{"formula": "reaction SiI3* → SiI2* + I* on Si-terminated ZrSi2(021) (axes c < a < b)", "xc": "harmonic transition-state theory on rev-vdW-DF2", "remark": "this method missed its lab check on barriers; no saddle, as the path falls straight to the products", "200 °C forward rate constant, log10(k/s⁻¹)": 13.0, "300 °C forward rate constant, log10(k/s⁻¹)": 12.9, "400 °C forward rate constant, log10(k/s⁻¹)": 12.9, "base-10 logarithm of the per-site reverse rate constant in s⁻¹ at 300 °C and unit coverages": 4.7}
{"formula": "reaction Mo(N(CH3)2)* + H* → Mo* + HN(CH3)2* on Mo(110)", "xc": "harmonic transition-state theory on r2SCAN+rVV10//rev-vdW-DF2", "remark": "the same calculation in rev-vdW-DF2 missed its lab check on barriers; the saddle is only one stage's, and another may be higher; DFT didn't follow the whole path", "log₁₀(k_1/s⁻¹), forward step, per site with θ = 1 for each adsorbed reactant, T = 200 °C": -0.4, "log₁₀(k_1/s⁻¹), forward step, per site with θ = 1 for each adsorbed reactant, T = 300 °C": 2.1, "log₁₀(k_1/s⁻¹), forward step, per site with θ = 1 for each adsorbed reactant, T = 400 °C": 3.8, "base-10 logarithm of the per-site reverse rate constant in s⁻¹ at 300 °C and unit coverages": 8.8}
{"formula": "loss of one I atom from adsorbed Al(CH3)ClI to the surface, forming Al(CH3)Cl* and I*, on Al-terminated Al3Ti(110)", "xc": "harmonic transition-state theory on RPBE//rev-vdW-DF2", "200 °C forward rate constant, log10(k/s⁻¹)": 11.9, "300 °C forward rate constant, log10(k/s⁻¹)": 12.0, "400 °C forward rate constant, log10(k/s⁻¹)": 12.0, "base-10 logarithm of the per-site reverse rate constant in s⁻¹ at 300 °C and unit coverages": 11.3, "log10 of the reactive sticking coefficient at 300 °C": 0.0}
{"formula": "reaction IrO(Cp)* → IrO* + (Cp)* on Ir(211)", "xc": "harmonic transition-state theory on RPBE//rev-vdW-DF2", "remark": "no saddle, as the path falls straight to the products", "200 °C forward rate constant, log10(k/s⁻¹)": 12.9, "300 °C forward rate constant, log10(k/s⁻¹)": 12.8, "400 °C forward rate constant, log10(k/s⁻¹)": 12.8, "base-10 logarithm of the per-site reverse rate constant in s⁻¹ at 300 °C and unit coverages": 2.0}
{"formula": "H-transfer step from adsorbed CH3C(C)CHC(CH3)CHO to the Ru(0001) surface, CH3C(C)CHC(CH3)CHO* → CH3C(C)CHC(CH3)CO* + H*", "xc": "harmonic transition-state theory on optB88-vdW//rev-vdW-DF2", "remark": "the same calculation in rev-vdW-DF2 missed its lab check on barriers", "200 °C forward rate constant, log10(k/s⁻¹)": 11.8, "300 °C forward rate constant, log10(k/s⁻¹)": 12.0, "400 °C forward rate constant, log10(k/s⁻¹)": 12.2, "base-10 logarithm of the per-site reverse rate constant in s⁻¹ at 300 °C and unit coverages": 5.8}
{"formula": "dissociation of SiI3CH3* into SiI2CH3* and I* on Si-terminated hexagonal MoSi2(10-11)", "xc": "harmonic transition-state theory on rev-vdW-DF2", "remark": "this method missed its lab check on barriers; the surface itself rearranges", "200 °C forward rate constant, log10(k/s⁻¹)": 9.4, "300 °C forward rate constant, log10(k/s⁻¹)": 9.9, "400 °C forward rate constant, log10(k/s⁻¹)": 10.3, "base-10 logarithm of the per-site reverse rate constant in s⁻¹ at 300 °C and unit coverages": -1.4, "log10 of the reactive sticking coefficient at 300 °C": -1.7}
{"formula": "the reaction SiI2CH2CHCH2* → CH2CHCH2* + SiI2* on Co/Si-terminated CoSi(100)", "xc": "harmonic transition-state theory on r2SCAN+rVV10//rev-vdW-DF2", "remark": "the same calculation in rev-vdW-DF2 missed its lab check on barriers; a pose with a barely broken bond is lower; close to its periodic image, so may depend on the cell's size; the slab's lower magnetic state isn't used", "200 °C forward rate constant, log10(k/s⁻¹)": 4.9, "300 °C forward rate constant, log10(k/s⁻¹)": 6.3, "400 °C forward rate constant, log10(k/s⁻¹)": 7.3}
{"formula": "the reaction EtCpH* → (EtCp)* + H* on Rh(111)", "case": "EtCpH: 1-ethylcyclopentadiene", "xc": "harmonic transition-state theory on optB88-vdW//rev-vdW-DF2", "remark": "the same calculation in rev-vdW-DF2 missed its lab check on barriers", "200 °C forward rate constant, log10(k/s⁻¹)": 10.1, "300 °C forward rate constant, log10(k/s⁻¹)": 10.7, "400 °C forward rate constant, log10(k/s⁻¹)": 11.1, "base-10 logarithm of the per-site reverse rate constant in s⁻¹ at 300 °C and unit coverages": 4.9, "log10 of the reactive sticking coefficient at 300 °C": 0.0}
{"formula": "fragmentation Ta(NH3)Cl(a) → TaCl(a) + NH3(a) on (10-11)-oriented ε-TaN with nitrogen termination", "xc": "harmonic transition-state theory on rev-vdW-DF2", "remark": "this method missed its lab check on barriers", "200 °C forward rate constant, log10(k/s⁻¹)": 7.1, "300 °C forward rate constant, log10(k/s⁻¹)": 8.0, "400 °C forward rate constant, log10(k/s⁻¹)": 8.7, "base-10 logarithm of the per-site reverse rate constant in s⁻¹ at 300 °C and unit coverages": 4.5}
{"formula": "decomposition of adsorbed SiI to I and Si adatoms over silicon-terminated IrSi(011) (lattice constants ordered b < a < c)", "xc": "harmonic transition-state theory on r2SCAN+rVV10//rev-vdW-DF2", "remark": "the same calculation in rev-vdW-DF2 missed its lab check on barriers; an adsorbate has partly split", "200 °C forward rate constant, log10(k/s⁻¹)": 11.9, "300 °C forward rate constant, log10(k/s⁻¹)": 12.0, "400 °C forward rate constant, log10(k/s⁻¹)": 12.1}
{"formula": "reaction Al(C2H5)3* → Al(C2H5)2* + C2H5* on Al/Ni-terminated NiAl(110) precovered with 4.3 CO per nm²", "case": "periodic surface cell of 0.94 square nanometres", "xc": "harmonic transition-state theory on RPBE//rev-vdW-DF2", "remark": "it may split as it lands; may be too fast, as any rise to the separated fragments isn't counted; the reactant is unbound in this method, so this means little", "200 °C forward rate constant, log10(k/s⁻¹)": 12.6, "300 °C forward rate constant, log10(k/s⁻¹)": 12.8, "400 °C forward rate constant, log10(k/s⁻¹)": 13.0}
{"formula": "the reaction Sc(CH3CH(CH2)CH3)Br2* → Sc(CH3C(CH2)CH3)Br2* + H* on Al/Sc-terminated Al3Sc(111)", "xc": "harmonic transition-state theory on optB88-vdW//rev-vdW-DF2", "remark": "the same calculation in rev-vdW-DF2 missed its lab check on barriers; the barrier may be too low, as DFT didn't follow the whole path", "200 °C forward rate constant, log10(k/s⁻¹)": 8.0, "300 °C forward rate constant, log10(k/s⁻¹)": 8.9, "400 °C forward rate constant, log10(k/s⁻¹)": 9.5, "base-10 logarithm of the per-site reverse rate constant in s⁻¹ at 300 °C and unit coverages": 6.8}
{"formula": "reaction SiCl3OH* → SiCl3* + OH* on Ru/Si-terminated CsCl-type RuSi(110)", "xc": "harmonic transition-state theory on optB88-vdW//rev-vdW-DF2", "remark": "the same calculation in rev-vdW-DF2 missed its lab check on barriers; DFT didn't follow the whole path", "200 °C forward rate constant, log10(k/s⁻¹)": 4.3, "300 °C forward rate constant, log10(k/s⁻¹)": 5.8, "400 °C forward rate constant, log10(k/s⁻¹)": 6.8, "base-10 logarithm of the per-site reverse rate constant in s⁻¹ at 300 °C and unit coverages": 0.9, "log10 of the reactive sticking coefficient at 300 °C": -6.5}
{"formula": "loss of one O atom from adsorbed CH3C(CH)O to the Ni/Si-terminated NiSi(111) surface, leaving CH3CCH* and O*", "xc": "harmonic transition-state theory on optB88-vdW//rev-vdW-DF2", "remark": "the same calculation in rev-vdW-DF2 missed its lab check on barriers", "200 °C forward rate constant, log10(k/s⁻¹)": 1.4, "300 °C forward rate constant, log10(k/s⁻¹)": 3.3, "400 °C forward rate constant, log10(k/s⁻¹)": 4.6, "base-10 logarithm of the per-site reverse rate constant in s⁻¹ at 300 °C and unit coverages": -3.4}
{"formula": "adsorbed-state dissociation Hf(HN(CH3)2)(NH)* → Hf(NH)* + HN(CH3)2* on HfN(100) terminated by both Hf and N", "xc": "harmonic transition-state theory on RPBE//rev-vdW-DF2", "remark": "the program warned about an electronic state", "200 °C forward rate constant, log10(k/s⁻¹)": 1.1, "300 °C forward rate constant, log10(k/s⁻¹)": 3.1, "400 °C forward rate constant, log10(k/s⁻¹)": 4.5, "base-10 logarithm of the per-site reverse rate constant in s⁻¹ at 300 °C and unit coverages": 7.5}
{"formula": "H-transfer step from adsorbed CH3CH2CH3 to the Cu(111) surface, CH3CH2CH3* → CH3CH2CH2* + H*", "xc": "harmonic transition-state theory on r2SCAN+rVV10//rev-vdW-DF2", "remark": "the same calculation in rev-vdW-DF2 missed its lab check on barriers", "200 °C forward rate constant, log10(k/s⁻¹)": -1.7, "300 °C forward rate constant, log10(k/s⁻¹)": 0.6, "400 °C forward rate constant, log10(k/s⁻¹)": 2.3, "base-10 logarithm of the per-site reverse rate constant in s⁻¹ at 300 °C and unit coverages": 6.8, "log10 of the reactive sticking coefficient at 300 °C": -11.0}
{"formula": "the reaction CH3N(CH2)CH3* + O* → CH3N(CH)CH3* + OH* on W(110)", "xc": "harmonic transition-state theory on r2SCAN+rVV10//rev-vdW-DF2", "remark": "the same calculation in rev-vdW-DF2 missed its lab check on barriers", "log₁₀(k_1/s⁻¹), forward step, per site with θ = 1 for each adsorbed reactant, T = 200 °C": -0.9, "log₁₀(k_1/s⁻¹), forward step, per site with θ = 1 for each adsorbed reactant, T = 300 °C": 1.5, "log₁₀(k_1/s⁻¹), forward step, per site with θ = 1 for each adsorbed reactant, T = 400 °C": 3.2, "base-10 logarithm of the per-site reverse rate constant in s⁻¹ at 300 °C and unit coverages": 8.3}
{"formula": "SiH2N(C(CH3)(NCH3))(CH3)* → Me-amd* + SiH2* on Si-terminated RhSi(011) (MnP-type, b < a < c)", "case": "Me-amd: N,N'-dimethylacetamidinate", "xc": "harmonic transition-state theory on RPBE//rev-vdW-DF2", "200 °C forward rate constant, log10(k/s⁻¹)": 5.1, "300 °C forward rate constant, log10(k/s⁻¹)": 6.4, "400 °C forward rate constant, log10(k/s⁻¹)": 7.3, "base-10 logarithm of the per-site reverse rate constant in s⁻¹ at 300 °C and unit coverages": 6.9}
{"formula": "reaction Ti(N(CH3)2)Cl* → TiCl* + N(CH3)2* on Si-terminated C49-TiSi2(021) (axes a < c < b)", "xc": "harmonic transition-state theory on rev-vdW-DF2", "remark": "this method missed its lab check on barriers", "200 °C forward rate constant, log10(k/s⁻¹)": 10.2, "300 °C forward rate constant, log10(k/s⁻¹)": 10.7, "400 °C forward rate constant, log10(k/s⁻¹)": 11.1, "base-10 logarithm of the per-site reverse rate constant in s⁻¹ at 300 °C and unit coverages": 9.0}
{"formula": "surface reaction Al(N(CH3)2)2Cl(ads) → Al(N(CH3)2)2(ads) + Cl(ads) on CoAl(110) with mixed Al/Co termination", "xc": "harmonic transition-state theory on optB88-vdW//rev-vdW-DF2", "remark": "the same calculation in rev-vdW-DF2 missed its lab check on barriers; the barrier may be far too high, as the path may not begin at the reactant's lowest pose", "200 °C forward rate constant, log10(k/s⁻¹)": 9.4, "300 °C forward rate constant, log10(k/s⁻¹)": 10.2, "400 °C forward rate constant, log10(k/s⁻¹)": 10.8, "base-10 logarithm of the per-site reverse rate constant in s⁻¹ at 300 °C and unit coverages": 10.9, "log10 of the reactive sticking coefficient at 300 °C": 0.0}
{"formula": "loss of one Cl atom from adsorbed Al(CH3)ClF to the surface, forming Al(CH3)F* and Cl*, on Al-terminated RuAl(100)", "xc": "harmonic transition-state theory on r2SCAN+rVV10//rev-vdW-DF2", "remark": "the same calculation in rev-vdW-DF2 missed its lab check on barriers", "200 °C forward rate constant, log10(k/s⁻¹)": 5.2, "300 °C forward rate constant, log10(k/s⁻¹)": 6.6, "400 °C forward rate constant, log10(k/s⁻¹)": 7.6, "base-10 logarithm of the per-site reverse rate constant in s⁻¹ at 300 °C and unit coverages": 11.8, "log10 of the reactive sticking coefficient at 300 °C": 0.0}
{"formula": "the reaction Al(CH2CHCH2)Cl* → AlCl* + CH2CHCH2* on Al/Ir-terminated IrAl(110)", "xc": "harmonic transition-state theory on rev-vdW-DF2", "remark": "this method missed its lab check on barriers", "200 °C forward rate constant, log10(k/s⁻¹)": 9.2, "300 °C forward rate constant, log10(k/s⁻¹)": 9.8, "400 °C forward rate constant, log10(k/s⁻¹)": 10.2, "base-10 logarithm of the per-site reverse rate constant in s⁻¹ at 300 °C and unit coverages": 5.9}
{"formula": "reaction Co(CH2CHCH2)* → Co* + CH2CHCH2* on Si-terminated CoSi2(111) precovered with 16.1 Si per nm²", "case": "periodic surface cell of 1.12 square nanometres", "xc": "harmonic transition-state theory on r2SCAN+rVV10//rev-vdW-DF2", "remark": "the same calculation in rev-vdW-DF2 missed its lab check on clean surfaces' barriers", "200 °C forward rate constant, log10(k/s⁻¹)": 2.5, "300 °C forward rate constant, log10(k/s⁻¹)": 4.3, "400 °C forward rate constant, log10(k/s⁻¹)": 5.5, "base-10 logarithm of the per-site reverse rate constant in s⁻¹ at 300 °C and unit coverages": 7.8}
{"formula": "the reaction CH3N(CH)CCHN(CH2)CH2* → CH3N(C)CCHN(CH2)CH2* + H* on Ni-terminated δ-Ni2Si(100) (axes b < a < c)", "xc": "harmonic transition-state theory on RPBE//rev-vdW-DF2", "200 °C forward rate constant, log10(k/s⁻¹)": 3.9, "300 °C forward rate constant, log10(k/s⁻¹)": 5.5, "400 °C forward rate constant, log10(k/s⁻¹)": 6.7, "base-10 logarithm of the per-site reverse rate constant in s⁻¹ at 300 °C and unit coverages": 9.3}